Calculated properties

| compound | space group | system | method | remark | result | measured |
|---|---|---|---|---|---|---|
| indium gallium aluminum antimonide InGa2Al2Sb5 | R3m | (11-20) slab, 4.4 Å thick film | r²SCAN0+D4 | - | calculated lowest direct bandgap 2.745 eV | - |
| CuAu-I ordered In0.5Ga0.5As | - | - | GGA-PBEsol | - | mean atomic volume 25.4 Å³ per atom | - |
| CoAl (cobalt aluminide) | - | (110)-oriented film, thickness ≈ 10 Å, Pt substituted for the outermost Al | GGA-PBEsol | - | vacuum work function 5.42 eV | - |
| RhB | P63/mmc | (10-10) surface, 11.6 Å film | PBE+rVV10L | - | average DOS within approximately ±0.2 eV of the Fermi level 0.194 states/eV per atom | - |
| ordered GaP0.25As0.75 | R3m | Fe at the Ga position (site 1 of 4), -0.5% biaxial strain in the (0001) plane (cubic {111}), 1 in 16 substituted | GGA-PBE | - | lattice parameter a 4.001 angstrom; unit-cell parameter c 39.36 angstrom; mean dopant-site bond length (CN = 4) 2.370 angstrom; change in average atomic volume -0.190 % | - |
| α-quartz silica | P3_221 | (0001) slab, 9.1 Å thick film | r²SCAN | - | surface energy 2.59 J m⁻² | SiO2 (quartz, P3121): mean surface energy 0.78 J/m² (powder) |
| Ce3ZrO8 | Pm-3m | - | GGA-PBE | - | calculated bandgap energy 1.84 eV | - |
| chromium vanadium oxide Cr2VO4 | Fd-3m | - | PW91 | - | net spin moment 1.25 μB per atom | - |
| BaPt5 | P6/mmm | Ag substituting for Pt (6-fold site), 10% Ag | GGA-PBE | doubtful: the average over energy may be far from the value at the Fermi level itself, and can even change the other way | average DOS within approximately ±0.4 eV of the Fermi level 0.705 states/eV per atom | - |
| GeSb2Te4 (GST124) | R-3m | (10-11) slab, 11.0 Å thick film | GGA-PBEsol | - | surface energy 0.34 J m⁻² | - |
| CsGaS2-mC16 | - | (001) slab, 8.3 Å thick film | HSE06@PBE | - | ionization potential 6.00 eV | - |
| ruthenium cobalt silicide RuCoSi2 | P4/mmm | (110) slab, 6.2 Å thick film | PET-MAD-S 1.6 (machine-learned potential) | - | surface energy 1.35 J m⁻² | - |
| AsVO4 | Cmcm | - | SevenNet-0 (machine-learned potential) | - | bulk modulus B_0 78 GPa | - |
| CSi2 | C2/m | (010) surface, 9.7 Å film | GGA-PBE | - | mean NN distance 1.769 angstrom; film thickness measured between the outermost atomic centers 8.082 angstrom; shortest interatomic distance d_min 1.421 angstrom | - |
| GeBiSb3Se7 | P3m1 | neutral Se vacancy (site 5 of 7), 36-atom cell, chemical potentials of the pure elements | PET-OMat-S (machine-learned potential) | doubtful: it includes the strain energy of another functional's geometry | energy of formation 1.53 eV | - |
| cobalt blue (CoAl2O4) | - | neutral Al antisite on the Co site, calculated in a cell of 28 atoms | DFT-LDA | doubtful: the moment doesn't fit the electron count, so bands are partly filled on this k-mesh | net magnetic moment of the simulation cell (spin only) 2.768 μB; largest on-site spin moment 2.237 μB | - |
| CoFe | R-3m | (11-20) surface, 3.8 Å film | GGA-PBE | - | average DOS within approximately ±0.2 eV of the Fermi level 1.087 states/eV per atom; near-E_F spin polarization -75.57 %; largest on-site spin moment 2.901 μB | - |
| W3MoSe6Te2 | P-6m2 | neutral Mo antisite on the Te site, 36-atom cell, chemical potentials of the pure elements | PET-OMat-S (machine-learned potential) | doubtful: it includes the strain energy of another functional's geometry | energy of formation 3.32 eV | - |
| ordered In0.5Al0.5Sb | P-4m2 | - | GGA-PBEsol | - | bulk modulus B_0 48 GPa | - |
| bct C | I4/mmm | (101) surface, 4.3 Å film, hydrogen-capped | r²SCAN+D4 | - | ionization potential 3.69 eV | - |
| wurtzite tin carbide | P6_3mc | (11-20) slab, H-passivated thin film, t = 10.7 Å | HSE06@PBE | - | calculated bandgap energy 2.77 eV | - |
| In2Ga2AlP4As | Cm | - | r²SCAN | - | average distance between Ga and its 4 nearest neighbours 2.390 angstrom; average distance between In and its 4 nearest neighbours 2.559 angstrom | - |
| GaSb | I-4m2 | (100) surface, 13.9 Å film | GGA-PBE | - | vacuum work function 4.20 eV | GaSb (F-43m): work function 4 eV (single crystal, (100) face, p-type) |
| Ba2LaTaO6 | R-3 | - | r²SCAN | - | calculated widest gap in the density of states around E_F 4.233 eV; calculated occupied-unoccupied gap 4.233 eV | - |